DFT results

| Crystal | Symmetry | Functional | Debye temperature derived from elastic moduli [K] |
|---|---|---|---|
| YPd6Zn5 | Cmmm | GGA-PBEsol | 298.2 |
| BaCdOPo | P63mc, hexagonal | GGA-PBEsol | 172.1 |
| HgIn4P4S | R3m | GGA-PBEsol | 264.0 |
| Zr4SiC2 | Cmcm, orthorhombic | r²SCAN | 536.1 |
| MgCd2STe2 | P3m1, trigonal | GGA-PBEsol | 178.8 |
| Zr4Se7S | R3m | GFN1-xTB (tight binding) | 188.0 |
| MgMnF4 | C2/c | GGA-PBEsol | 457.2 |
| CsRb2LaF6 | C2/m, monoclinic | GGA-PBEsol | 173.3 |
| Mg6Te5Se | C2/m, monoclinic | r²SCAN | 306.5 |
| MgTaZnSn | P-1, triclinic | GGA-PBEsol | 295.2 |
| Ag2GeTe3 | Cmc21 | SevenNet-0 (machine-learned potential) | 114.8 |
| Zr2CoNi3Ge3 | Amm2 | PET-OMat-S (machine-learned potential) | 359.1 |
| Ta2V2GaGe | C2/m, monoclinic | PET-OMat-S (machine-learned potential) | 380.3 |
| LuMn2C2 | Fddd, orthorhombic | MACE-MPA-0 (machine-learned potential) | 369.8 |
| Y3Te2S2 | C2/m, monoclinic | GGA-PBEsol | 266.5 |
| TiMo8 | C2/m | GGA-PBEsol | 455.9 |
| MgBe3Po4 | P-43m, cubic | HSE | 208.1 |
| ScIn4N5 | I4/m | GGA-PBEsol | 524.8 |
| Mg2La8Ag4ZnCu | P2/m | PET-OMAD-S (machine-learned potential) | 124.3 |
| ordered Hg0.25Zn0.75S0.75Se0.25 | R3m, rhombohedral | GGA-PBEsol | 262.7 |
| MgHgS2 | Pmn21 | GGA-PBEsol | 213.2 |
| Cu2PtNiAl4 | P4/mmm, tetragonal | MACE-MPA-0 (machine-learned potential) | 307.1 |
| TaCuGe | Pnma | GGA-PBEsol | 356.9 |
| In2Ga2N3As | Cm, monoclinic | PET-OMat-S (machine-learned potential) | 350.8 |